Calculated properties

## Li4HF3 (space group Pm-3m), +0.75% shear strain between [110] and [001]
GGA-PBEsol results
E(ε) − E(0): 0.082 meV atom⁻¹
σ<sub>shear</sub>: 0.433 GPa

## trigonal WMo<sub>3</sub>Se<sub>4</sub>Te<sub>4</sub> (space group P3m1), shear strain of +1.12% between the [1-100] and [11-20] directions
r2SCAN+D3(BJ) results
E(ε) − E(0): 0.557 meV atom⁻¹
σ<sub>shear</sub>: 0.698 GPa

## trigonal LaPtI (space group P-3m1), (0001) biaxial strain, ε<sub>∥</sub> = +2.25%, ε<sub>⊥</sub> = 0
r2SCAN+D3(BJ) results
E(ε) − E(0): 8.526 meV atom⁻¹
mean in-plane normal stress in the tension-positive convention: 1.817 GPa

## monoclinic ScTaO<sub>4</sub> (space group C2/c), (001) biaxial strain, ε<sub>∥</sub> = -3.6%, ε<sub>⊥</sub> = 0
PET-OMat-S+D3(BJ) (machine-learned potential) results
E(ε) − E(0): 37.12 meV atom⁻¹
mean in-plane normal stress in the tension-positive convention: -16.49 GPa